First-principles data

Crystal	Symmetry	Functional	Enthalpy of formation [eV atom⁻¹]
Cu3Ag	I4/mmm, #139	hybrid DFT (HSE06)	0.1
Zr4CN3	Amm2	hybrid DFT (HSE06)	-1.1
La2PtAu	Amm2, #38	DFT (r2SCAN)	-1.1
SrMoF6	R-3, #148	hybrid DFT (HSE06)	-3.2